First-principles data

Task: estimate the binary-encounter-Bethe (BEB) theory on G0W0 levels//ωB97X-D3(BJ) result for gaseous W(O)Me2 (name: dimethyloxotungsten) (remark: not checked against measurements; a ground state's spin is unsure).
Answer: maximum total ionisation cross section by electron impact 13.8 Å² and energy of the electron-impact ionisation cross-section maximum 73 eV

Q: What does binary-encounter-Bethe (BEB) theory on G0W0 levels//ωB97X-D3(BJ) give for gaseous GeMe3(O2CH) (name: (formato)trimethylgermane) (remark: this method missed its lab check)?
A: The maximum total ionisation cross section by electron impact is 17.9 Å².

Task: estimate the binary-encounter-Bethe (BEB) theory on Hartree-Fock orbitals with an ωB97M-V threshold result for gaseous InCl3(CO) (name: carbonyltrichloroindium) (remark: this method missed its lab check).
Answer: maximum total ionisation cross section by electron impact 14.9 Å²

Q: What does binary-encounter-Bethe (BEB) theory on Hartree-Fock orbitals with an ωB97M-V threshold give for gaseous As(vinyl) (name: vinylarsenic) (remark: this method missed its lab check)?
A: The maximum total ionisation cross section by electron impact is 8.83 Å².

Task: estimate the binary-encounter-Bethe (BEB) theory on Hartree-Fock orbitals with an ωB97M-V threshold result for gaseous GeCl2(OMe) (name: dichloro(methoxo)germanium) (remark: this method missed its lab check).
Answer: maximum total ionisation cross section by electron impact 12.9 Å²

Q: What does binary-encounter-Bethe (BEB) theory on G0W0 levels//ωB97X-D3(BJ) give for gaseous NFCl (name: chlorofluoronitrogen) (remark: this method missed its lab check)?
A: The maximum total ionisation cross section by electron impact is 5.91 Å².

Q: What does binary-encounter-Bethe (BEB) theory on Hartree-Fock orbitals with an ωB97M-V threshold give for gaseous GeMeCl2 (name: dichloro(methyl)germanium) (remark: this method missed its lab check)?
A: The maximum total ionisation cross section by electron impact is 12.2 Å².

Task: estimate the binary-encounter-Bethe (BEB) theory on G0W0 levels//ωB97X-D3(BJ) result for gaseous SiMe(vinyl) (name: methyl(vinyl)silicon) (remark: this method missed its lab check).
Answer: maximum total ionisation cross section by electron impact 12.5 Å²